Simulation summary

formula, symmetry, method, remark, result
Ba2YReO6, Fm-3m, r²SCAN, -, bulk elastic modulus 154 GPa
NaTaSiO5, C2/c, HSE, -, calculated minimum direct band gap 5.52 eV
Ni3Be2, P4/mmm, r²SCAN, the magnetic order is undecided, net magnetization 0.1 μB/atom
trigonal IrPt3Sb4, #164, r²SCAN, -, net magnetization 0.0 μB/atom